Compound & Space group & Method & Electron band mass [m₀] \\
\hline
zinc fluorotitanate (ZnTiF$_{6}$) & Fm$\bar{3}$m & r2SCAN & 29.00 \\
Ac2 Cs2 Se6 U1 & C2/m, no. 12 & r2SCAN+rVV10 & 10.00 \\
As$_{2}$SeS$_{2}$ & R$\bar{3}$m & r2SCAN+rVV10 & 0.24 \\
BaSrLaNbO$_{6}$ & P222 & r2SCAN & 0.99 \\
Rb$_{3}$AgMn$_{2}$Br$_{8}$ & P$\bar{3}$m1 & r2SCAN+U+rVV10 & 0.48 \\
CsDyCdTe$_{3}$ & Cmcm & r2SCAN+rVV10 & 0.54 \\
CaGeSe$_{2}$ & Pmc2$_{1}$ & r2SCAN & 0.29 \\
Ag1 Cd1 F6 & P$\bar{1}$, no. 2 & r2SCAN & 5.20 \\
Ba$_{2}$CuMn$_{2}$F$_{14}$ & C2/c & r2SCAN+U & 7.90 \\
CsGdFeO$_{3}$ & P2$_{1}$/m & r2SCAN+U & 2.00 \\
Ba$_{3}$MgNp$_{2}$O$_{9}$ & P$\bar{3}$m1 & r2SCAN & 5.20 \\
NaGaCl$_{3}$ & P2$_{1}$/c & r2SCAN+rVV10 & 3.10 \\
Rb$_{3}$Cd$_{2}$PdF$_{9}$ & P$\bar{3}$m1 & r2SCAN & 3.80 \\
Ba$_{2}$PmMoO$_{6}$ & C2/m & r2SCAN+U & 1.00 \\
YTa$_{3}$O$_{9}$ & Pnma & r2SCAN & 1.40 \\
C12H18N2S4 & P21/c & r2SCAN+rVV10 & 5.80 \\
NaGdCoWO$_{6}$ & P2$_{1}$ & r2SCAN+U & 9.30 \\
AuAsO2 & C2 & r2SCAN+rVV10 & 0.32 \\
BaSrMnO$_{4}$ & I4mm & r2SCAN+U & 0.44 \\
Li$_{2}$AgPaS$_{4}$ & P2/m & r2SCAN & 8.20 \\
CaAgSeBr & R$\bar{3}$m & r2SCAN+rVV10 & 0.40 \\
CsBePuS$_{3}$ & P2$_{1}$/m & r2SCAN+rVV10 & 19.00 \\
C$_{8}$H$_{12}$MnN$_{10}$O$_{2}$ & Cc & r2SCAN+rVV10 & 29.00 \\
PdIr$_{2}$S$_{4}$ & Pnma & r2SCAN & 0.95 \\